DFT results

formula  symmetry  functional  volume [Å3/atom]
AgIn3As2Se2  P-4m2  r²SCAN  28